{"compound": "the gas-phase dissociative ionization e⁻ + HfI(NMe2)3 → Hf(NMe2)3 + I⁺ + 2 e⁻", "method": "r²SCAN-D4//ωB97X-D3(BJ)", "remark": "not checked against measurements; includes a large, rough spin-orbit shift", "thermochemical threshold energy at 0 K [eV]": 14.62}
{"compound": "bond-breaking step HCOOH* → COOH* + H* on chlorine-precovered molybdenum (110), 8.9 Cl nm⁻²", "system": "in-plane cell area 1.12 nm²", "method": "RPBE//rev-vdW-DF2", "remark": "not checked against measurements; the layer rearranges into a higher form than its reference, and a lower one may exist", "reaction energy (each species adsorbed separately) [eV]": 1.34}
{"compound": "gas-phase formation of Ir(CH3O)F5 and HF from IrF6 and CH3OH by protonolysis", "method": "transition-state theory with Eckart tunneling on PW6B95-D3(BJ)//ωB97X-D3(BJ)", "remark": "the same calculation in ωB97M-V missed its lab check on rates; strong spin-orbit coupling is left out", "log10 of the rate constant in cm³ molecule⁻¹ s⁻¹ (100 °C, high-pressure limit)": -24.5, "log10 of the rate constant in cm³ molecule⁻¹ s⁻¹ (200 °C, high-pressure limit)": -21.8, "log10 of the rate constant in cm³ molecule⁻¹ s⁻¹ (300 °C, high-pressure limit)": -20.0, "log10 of the rate constant in cm³ molecule⁻¹ s⁻¹ (400 °C, high-pressure limit)": -18.8}
{"compound": "nitrided SiO2 on 4H-SiC(11-20)", "system": "Si atom (bonded to 1 O at 1.65 Å, 1 N at 1.79 Å and 2 C at 1.80 to 1.92 Å; 1.8 Å from the defect's centre; 0.7 Å into the 4H-SiC from the interface) at a C dangling bond (backed by three Si) (charge -1; 0.7 Å into the 4H-SiC from the interface) in a stack", "method": "HSE06 ΔSCF", "remark": "atoms' shifts narrowly missed their lab check; one small model of the interface; the frozen core made Si's shifts 12% too large in test molecules", "core-level Si 2p binding-energy shift (relative to the mean line inside the 4H-SiC without the defect) [eV]": -0.08}
{"compound": "I-covered Ag(111) at a coverage of 3.5 I atoms/nm², starting from the clean surface", "system": "surface area of 0.86 nm² per cell", "method": "r²SCAN+rVV10", "remark": "from a provisional projection", "mean ICOHP of the intact back bonds to Ag before the modification (surface Ag bonded to 1 I of the added atoms) [eV]": -0.62, "mean ICOHP of the intact back bonds to Ag after the modification (surface Ag bonded to 1 I of the added atoms) [eV]": -0.60}
{"compound": "dried non-crystalline SiO2 with strained, surface-exposed Si and free OH at an areal density of 1.4 nm⁻²", "system": "F atom (bonded to Si of the surface; 0.6 Å below the adsorbate-free surface's top heavy atom) of reacted F2 (split into 2 × F (on Si)), areal coverage of 0.69 per square nanometer", "method": "PBEsol ΔSCF on r²SCAN+rVV10 geometries", "remark": "not checked against measurements; one small patch, and a learned potential made the glass; the surface is metastable, as it has a lower form; other products may be lower", "core-level F 1s binding-energy shift (relative to F bonded to F in gaseous F2) [eV]": -4.10}
{"compound": "gaseous Ga(tBu)2", "system": "name: bis(tert-butyl)gallium", "method": "ωB97X-D3(BJ)", "zero-point energy [eV]": 6.590}
{"compound": "gaseous Ru(CO)3(NMe3)⁺", "system": "doublet, cation of: tricarbonyl(trimethylamine)ruthenium", "method": "ωB97X-D3(BJ)", "largest C-Ru-N angle [degrees]": 179}
{"compound": "Ba-doped, O-deficient tetragonal Hf0.5Zr0.5O2 (P42/nmc) with Ba on 3.12% of cation sites and compensating vacancies on 1.56% of O sites", "system": "in-plane cell vectors of the polar phase's (001) plane scaled by 0% biaxial strain, own orientation of lowest energy, one special quasi-random Zr16Hf15BaO63 cell", "method": "r²SCAN+rVV10", "remark": "the tetragonal cell is distorted, and is tetragonal only on average", "volume per cation site [Å³]": 34.04, "mean in-plane stress (positive if tensile) [GPa]": 1.1}
{"compound": "interstitial F at the (101) twin boundary in MnP-type NiSi", "system": "one solute atom per 1.01 nm²", "method": "PBEsol", "remark": "not checked against measurements", "segregation energy from an interstitial site in bulk NiSi (negative if bound) (most stable site) [eV]": -1.98}
{"compound": "bare TiN(100) vs. a-SiO2, σ(OH) = 4.1 nm⁻²", "system": "initial uptake of Mo(C6H6)2 after the inhibitor aniline (100 Pa; a layer with a one-molecule gap in each cell wherever it stays), precursor supplied at 10 Pa", "method": "transition-state theory on optB88-vdW//r²SCAN+rVV10 (no better than guessing on published processes)", "remark": "r2SCAN+rVV10 missed its lab check on sticking probabilities; first steps on ideal surfaces, not a film's selectivity; one patch of a glass that a learned potential made; the limits are for a further step that takes 1 s or no time; the slab has a lower form; this approach missed its lab check on selectivity; uptake on SiO2 may be too low; uptake on TiN(100) is rough", "lower limit of log10 of the uptake rate on TiN(100) over that on SiO2 (150 °C)": -5.8, "lower limit of log10 of the uptake rate on TiN(100) over that on SiO2 (250 °C)": -4.7, "lower limit of log10 of the uptake rate on TiN(100) over that on SiO2 (350 °C)": -4.0, "upper limit of log10 of the uptake rate on TiN(100) over that on SiO2 (150 °C)": -2.4, "upper limit of log10 of the uptake rate on TiN(100) over that on SiO2 (250 °C)": 1.0, "upper limit of log10 of the uptake rate on TiN(100) over that on SiO2 (350 °C)": 3.1}
{"compound": "wurtzite GaN with Zn on 8.33% of the cation sites and Zr on 8.33% of the cation sites", "system": "(0001) film at 0% biaxial strain, one quasi-random Ga40Zn4Zr4N48 cell, single domain", "method": "LDA", "remark": "not checked against measurements", "elastic constant C11 [GPa]": 329, "elastic constant C12 [GPa]": 141, "elastic constant C13 [GPa]": 112, "elastic constant C33 [GPa]": 338, "elastic constant C44 [GPa]": 83}
{"compound": "an O vacancy with added 2 H near the interface of amorphous SiO2 on amorphous InGaZnO4", "system": "2.2 Å into the amorphous InGaZnO4 from interface 1", "method": "HISS", "remark": "one site in one model; one charge is only metastable; the passivant doesn't stay bonded at the defect; includes a wider rearrangement of the stack; an unsure charge correction; the same calculation in HSE06 missed its lab check", "transition level above valence band of amorphous InGaZnO4 (+4/+3) [eV]": 4.87}
{"compound": "180° DW on (11-20) in wurtzite-type Al0.542Sc0.458N", "system": "armchair IDB, one random alloy configuration, 240 sites", "method": "r²SCAN+rVV10", "lattice constant a (of a single domain) [Å]": 3.347, "lattice constant c (of a single domain) [Å]": 4.892}
{"compound": "an intermediate of the gas-phase ligand exchange Ga(C2H5)3 + AlCl3 → Ga(C2H5)2Cl + Al(C2H5)Cl2", "system": "singlet, with both the old and the new bonds", "method": "ωB97X-D3(BJ)", "Ga-C distance (bond that the reaction breaks) [Å]": 2.33, "Ga-C Mayer bond order (bond that the reaction breaks)": 0.39, "Al-Cl distance (bond that the reaction breaks) [Å]": 2.24, "Al-Cl Mayer bond order (bond that the reaction breaks)": 0.75, "Ga-Cl distance (bond that the reaction forms) [Å]": 2.39, "Ga-Cl Mayer bond order (bond that the reaction forms)": 0.48}
{"compound": "Cl-for-O substitution in the W(110)/a-SiO2/W(110) stack (excess O: 1.8 nm⁻²)", "system": "interface #1, 2.2 Å from the electrode's outermost atomic layer, first shell of 1 Si and 2 W, 8.8×10¹³/cm²", "method": "PBEsol", "remark": "one site in one model; the defect moves or rebonds away from this site; only its sign was checked against measurements", "shift of the electron barrier (positive if the effective work function rises) [eV]": 0.13}